1. sodium tetrahydroaluminate (NaAlH4) in No. 174: r2SCAN volumetric mass density 1.10 g cm⁻³, ΔE vs. competing phases 42 meV atom⁻¹, crystal binding energy relative to isolated atoms 2.50 eV atom⁻¹; vs observed: NaAlH4 (phase not stated): density = 1.28 g/cm³ (experimental density, tetragonal)
2. PbBrCl3 in No. 11: DD-RSH-CAM with spin-orbit coupling calculated difference between the lowest direct and fundamental band gaps (E_dir − Eg) in DD-RSH-CAM 0.35 eV
3. Zr3CTe in No. 63: r2SCAN volume per atom 19 Å3/atom
4. Y2RuI2 in No. 164: r²SCAN+rVV10 largest local moment 0.06 μ_B, μ_0M_s 0.00 T, magnitude of the spin polarisation P at the Fermi energy 45 %
5. BaTh3P4 in No. 221: PBEsol volumetric mass density 7.65 g cm⁻³, DOS at the Fermi level 0.38 per eV per atom
6. Rb2Ge2Se5 in Cmcm: r²SCAN+rVV10 volumetric mass density 3.81 g cm⁻³, ΔE vs. competing phases 17 meV atom⁻¹, crystal binding energy relative to isolated atoms 3.38 eV atom⁻¹; vs observed: Rb2Ge2Se5 (phase not stated): density = 4.04 g/cm³ (calculated from X-ray cell)
7. rock-salt TaC in Fm-3m: r2SCAN r2SCAN resistivity of a square wire of width 8 nm at 300 K 24.0 micro-ohm cm
8. CaAlSnN3 in No. 160: r2SCAN volumetric mass density 5.12 g cm⁻³, crystal binding energy relative to isolated atoms 4.74 eV atom⁻¹